Calculated properties

the gas-phase dissociative electron attachment e⁻ + Si(O)H2 → SiH2 + O⁻ was studied in r²SCAN-D4//ωB97X-D3(BJ) (remark: not checked against measurements), where its thermochemical threshold energy at 0 K equals 4.95 eV.
Within CCSD(T)//ωB97X-D3(BJ), the electron-induced loss of a singly charged chlorine cation from gas-phase RhCl(NH2) leaving neutral Rh(NH2) and 2 free electrons (remark: not checked against measurements; a ground state's spin is unsure) is found to have a thermochemical threshold energy at 0 K of 16.39 eV.
the gas-phase dissociative ionization e⁻ + Se(NMe2)(OH) → Se(OH) + NMe2⁺ + 2 e⁻ was studied in CCSD(T)//ωB97X-D3(BJ) (remark: not checked against measurements; a ground state's spin is unsure; the ion is taken intact, though it has a lower isomer), where its thermochemical threshold energy at 0 K equals 11.26 eV.
the gas-phase ion-pair formation e⁻ + GeH2(NH2) → GeH2⁺ (as loosely held pieces) + NH2⁻ + e⁻ was studied in CCSD(T)//ωB97X-D3(BJ) (remark: not checked against measurements), where its thermochemical threshold energy at 0 K equals 10.69 eV.
the gas-phase dissociative ionization e⁻ + Ni(EtCp)(OH) → Ni(OH)⁺ + EtCp + 2 e⁻ was studied in PBE0-D3(BJ)//ωB97X-D3(BJ) (remark: not checked against measurements), where its thermochemical threshold energy at 0 K equals 11.74 eV.
Within CCSD(T)//ωB97X-D3(BJ), the gas-phase dissociative ionization e⁻ + ZrF(NMe2) → ZrF + NMe2⁺ + 2 e⁻ (remark: not checked against measurements; a ground state's spin is unsure; the ion is taken intact, though it has a lower isomer) is found to have a thermochemical threshold energy at 0 K of 12.68 eV.
dissociative electron attachment to gas-phase O2CH yielding H⁻ and CO2 (parent molecule: the neutral radical of the formato ligand) was studied in PBE0-D3(BJ)//ωB97X-D3(BJ) (remark: not checked against measurements), where its thermochemical threshold energy at 0 K equals -1.03 eV.
the gas-phase dissociative ionization e⁻ + AsMe → As + CH3⁺ + 2 e⁻ was studied in ωB97M-V//ωB97X-D3(BJ) (remark: not checked against measurements), where its thermochemical threshold energy at 0 K equals 12.14 eV.